When ZnGeF4 (space group P-1) is calculated with r2SCAN, the E_form is -2.38 eV per atom.

We ran r²SCAN+rVV10 on Ga3S7 (space group P21) and found that its volume per atom is 24.0 Å^3/atom.

When PtInS4 (space group P-3m1) is calculated with r²SCAN+rVV10, the magnetic moment per atom is 0.00 Bohr magnetons per atom.

We ran HSE06 on La2YB3N6 (space group P-1) and found that its calculated minimum vertical gap between the valence and conduction bands is 3.38 eV.